DFT results

Compound  Space group  Case  Method  Remark  Result
KP  P212121  -  r2SCAN+rVV10  -  phonon contribution to the Helmholtz free energy (T = 50 K) 32 meV per atom; phonon contribution to the Helmholtz free energy (T = 100 K) 28 meV per atom; phonon contribution to the Helmholtz free energy (T = 200 K) 8 meV per atom; phonon contribution to the Helmholtz free energy (T = 298 K) -23 meV per atom; phonon contribution to the Helmholtz free energy (T = 600 K) -159 meV per atom; phonon contribution to the Helmholtz free energy (T = 1000 K) -399 meV per atom
O6Ru2Sr  P63/mcm  for T = 300 K  r2SCAN  -  cubic-to-harmonic force ratio in percent at classical thermal displacements 16; 4ph percentage of the scattering rate of heat-carrying modes 5; percent of lattice heat conduction due to interband phonon tunneling 4
CaMoO3  P21/c  -  r2SCAN+U  -  rms displacement u_rms of Ca along [100] at T = 298 K 0.088 Å; rms displacement u_rms of Ca along [010] at T = 298 K 0.081 Å; rms displacement of Ca along c at 298 K 0.077 Å; rms displacement u_rms of Mo along [100] at T = 298 K 0.053 Å; rms displacement u_rms of Mo along [010] at T = 298 K 0.054 Å; rms displacement of Mo along c at 298 K 0.052 Å
O3Sn2  R-3  -  r2SCAN+rVV10  -  pressure derivative of the highest mode frequency 5.0 cm-1/GPa; mode Grüneisen parameter of the highest-frequency phonon 0.18; γ_min for phonon modes with ω ≥ 50 cm-1 -0.2; incompressibility 24 GPa
MgV5O12  P1  -  r2SCAN+U and HSE06  -  highest polar longitudinal optical phonon frequency 1041 cm^-1
HgSSn  Cmcm  p-type transport  r2SCAN with spin–orbit coupling  The undoped crystal's own electrons and holes change the coefficient by 10 μV/K or more up to 10²⁰ per cm³ at 300 K, up to 10²⁰ at 600 K and up to 10²⁰ at 900 K, and the second set's often at heavier doping and lower temperature too. Those values, of which some even have their sign reversed, hang on the overlap, and on giving electrons and holes the same relaxation time. r2SCAN can close a real gap. HSE06 gives these bands no gap  max. power factor/τ (T = 300 K) 2.3 ×10¹⁰ W/(m K² s); max. power factor/τ (T = 600 K) 9.4 ×10¹⁰ W/(m K² s); max. power factor/τ (T = 900 K) 18 ×10¹⁰ W/(m K² s)
AlGaLi2Se4  I-4  for T = 600 K  r2SCAN  -  frequency below which phonons contribute 50% of κ_L in 100 nm grains 50 cm^-1; frequency below which phonons contribute 90% of κ_L in 100 nm grains 106 cm^-1
BaBiCuSe3  P21/m  -  r2SCAN+rVV10  -  rms vibrational amplitude of barium along a single axis at T = 298 K 0.108 Å; rms vibrational amplitude of bismuth along a single axis at T = 298 K 0.109 Å; rms vibrational amplitude of copper along a single axis at T = 298 K 0.147 Å; rms vibrational amplitude of selenium along a single axis at T = 298 K 0.106 Å
As4CaIn2Sr2  C2/m  -  HSE06 with spin–orbit coupling  -  S (undoped, τ ∝ 1/DOS, 600 K) -448 μV/K; S (undoped, τ ∝ 1/DOS, 900 K) -285 μV/K
Au2GeS3  Cmc21  -  r2SCAN and r2SCAN+rVV10  signs depend on the cell's orientation  r23 (ionic) 0.04 pm/V; r13 (ionic) 0.00 pm/V; r42 (ionic) -0.05 pm/V; r51 (ionic) 0.18 pm/V; r33 (ionic) 0.16 pm/V
Bi2FeCrO6  R3  -  r2SCAN+U  -  rms displacement of Bi along c at 298 K 0.075 Å; u_rms of Bi perpendicular to c at 298 K 0.083 Å; rms displacement of Fe along c at 298 K 0.073 Å; u_rms of Fe perpendicular to c at 298 K 0.072 Å; rms displacement of Cr along c at 298 K 0.066 Å; u_rms of Cr perpendicular to c at 298 K 0.062 Å
BiF5N2  Immm  p-type transport  r2SCAN with spin–orbit coupling  The holes are so heavy that they may hop rather than move in bands, which the calculation assumes  S at carrier concentration 1e+18 cm⁻³ and T = 600 K 858 μV/K; S at carrier concentration 1e+19 cm⁻³ and T = 600 K 660 μV/K; S at carrier concentration 1e+20 cm⁻³ and T = 600 K 461 μV/K; S at carrier concentration 1e+21 cm⁻³ and T = 600 K 260 μV/K